Calculated properties

## amorphous 3:1:1 indium-gallium-zinc oxide, In atom (bonded to 6 O; 3.86 Å from the defect) at an O vacancy holding one H (charge +1; as H on metal; the missing O was bonded to 1 In and 2 Ga; nearest metals Ga at 1.9 Å, Ga at 2.2 Å, In at 2.8 Å, In at 3.4 Å and In at 3.5 Å)
DFT-r2SCAN results
remark: such values missed their lab check, which had only other elements; a learned potential made the glass
QCC C_Q for In-115: -193 MHz
quadrupole asymmetry parameter η: 0.35

## amorphous 2:1:1 indium-gallium-zinc oxide, In atom (with a share of the trapped electrons; neighbours O at 2.09, 2.10, 2.21, 2.32 and 2.49 Å; nearest metal In at 2.89 Å; 4.07 Å from the defect) at interstitial H (charge -1; as a hydroxyl; nearest metals Zn at 2.6 Å, In at 2.7 Å, In at 3.0 Å, In at 3.1 Å and In at 3.1 Å)
DFT-r2SCAN results
remark: such values missed their lab check, which had only other elements; a learned potential made the glass; metals trap two of the electrons, and in HSE06 such forms are almost never as stable as charge +1; includes a lasting rearrangement of the glass
QCC C_Q for In-115: 261 MHz
quadrupole asymmetry parameter η: 0.68

## amorphous In-Ga oxide (In:Ga = 2:1), In atom (bonded to 6 O; 2.73 Å from the defect) at interstitial H (charge -1; as a hydroxyl; nearest metals In at 2.5 Å, In at 2.6 Å, In at 2.7 Å, Ga at 2.8 Å and Ga at 3.1 Å)
LAK on r2SCAN geometries results
remark: such values missed their lab check, which had only other elements; a learned potential made the glass; metals trap two of the electrons, and in HSE06 such forms are almost never as stable as charge +1; includes a lasting rearrangement of the glass
QCC C_Q for In-115: 199 MHz

## amorphous indium zinc oxide with an atomic In:Zn ratio of 2:1, In atom (bonded to 5 O; 3.53 Å from the defect) at an O vacancy holding one H (charge -1; as H on metal; the missing O was bonded to 3 In and 1 Zn; nearest metals In at 1.8 Å, In at 2.3 Å, Zn at 2.7 Å, In at 3.7 Å and In at 3.8 Å)
LAK on r2SCAN geometries results
remark: such values missed their lab check, which had only other elements; a learned potential made the glass; it may ionize in a larger cell; metals trap two of the electrons, and in HSE06 such forms are almost never as stable as charge +1; the sign means little, as η is near 1
QCC C_Q for In-115: -242 MHz

## amorphous indium zinc oxide with an atomic In:Zn ratio of 5:1, In atom (bonded to 6 O at 2.13 to 2.41 Å), defect-free, quenched sample 5
HSE06 on r2SCAN geometries results
remark: such values missed their lab check, which had only other elements; a learned potential made the glass
QCC C_Q for In-115: -184 MHz

## amorphous indium zinc oxide with an atomic In:Zn ratio of 1:3, In atom (bonded to 5 O; to 6 O without the defect; 2.45 Å from the defect) at an O vacancy (charge +2; the missing O was bonded to 2 In and 2 Zn; nearest metals Zn at 2.3 Å, Zn at 2.4 Å, In at 2.5 Å, In at 2.6 Å and Zn at 2.9 Å)
HSE06 on r2SCAN geometries results
remark: such values missed their lab check, which had only other elements; a learned potential made the glass
QCC C_Q for In-115: -226 MHz

## amorphous indium zinc oxide with an atomic In:Zn ratio of 1:5, In atom (bonded to 5 O; 3.45 Å from the defect) at an O vacancy (charge +2; the missing O was bonded to 1 In and 3 Zn; nearest metals Zn at 2.2 Å, In at 2.3 Å, Zn at 2.3 Å, Zn at 2.5 Å and Zn at 3.3 Å)
HSE06 on r2SCAN geometries results
remark: such values missed their lab check, which had only other elements; a learned potential made the glass
QCC C_Q for In-115: 196 MHz

## amorphous 4:1:1 indium-gallium-zinc oxide, In atom (bonded to 6 O; 3.51 Å from the defect) at an O vacancy holding one H (charge -1; as H on metal; the missing O was bonded to 3 In; nearest metals In at 2.0 Å, In at 2.1 Å, In at 2.3 Å, In at 3.1 Å and In at 3.3 Å)
HSE06 on r2SCAN geometries results
remark: such values missed their lab check, which had only other elements; a learned potential made the glass; metals trap two of the electrons, and in HSE06 such forms are almost never as stable as charge +1; includes a lasting rearrangement of the glass
QCC C_Q for In-115: -203 MHz

## amorphous 2:1:3 indium-gallium-zinc oxide, In atom (bonded to 6 O; 3.81 Å from the defect) at interstitial H (charge -1; as H on metal; nearest metals In at 1.8 Å, Zn at 2.4 Å, Zn at 2.5 Å, In at 2.8 Å and Zn at 3.0 Å)
LAK on r2SCAN geometries results
remark: such values missed their lab check, which had only other elements; a learned potential made the glass; usually not the lowest form at this charge
QCC C_Q for In-115: -156 MHz

## amorphous indium gallium oxide with an atomic In:Ga ratio of 1:2, In atom (bonded to 6 O at 2.05 to 2.30 Å), defect-free, quenched sample 6
DFT-r2SCAN results
remark: such values missed their lab check, which had only other elements; a learned potential made the glass
QCC C_Q for In-115: -201 MHz
quadrupole asymmetry parameter η: 0.24

## amorphous In-Ga-Zn oxide (In:Ga:Zn = 2:3:1), In atom (bonded to 5 O at 2.07 to 2.24 Å), defect-free, quenched sample 4
DFT-r2SCAN results
remark: such values missed their lab check, which had only other elements; a learned potential made the glass
QCC C_Q for In-115: 326 MHz
quadrupole asymmetry parameter η: 0.22

## amorphous indium zinc oxide with an atomic In:Zn ratio of 1:1, In atom (with a share of the trapped electrons; neighbours O at 2.22, 2.27, 2.29 and 2.58 Å; H at 2.02 Å; nearest metal Zn at 2.79 Å; 1.53 Å from the defect) at an O vacancy with one H 2.3 Å away (charge -1; as H on metal; the missing O was bonded to 1 In and 3 Zn; the metals nearest to the vacant site are In at 1.5 Å, Zn at 1.7 Å, Zn at 1.9 Å, Zn at 2.4 Å and Zn at 3.4 Å)
DFT-r2SCAN results
remark: such values missed their lab check, which had only other elements; a learned potential made the glass; it may ionize in a larger cell; metals trap two of the electrons, and in HSE06 such forms are almost never as stable as charge +1
QCC C_Q for In-115: 201 MHz
quadrupole asymmetry parameter η: 0.53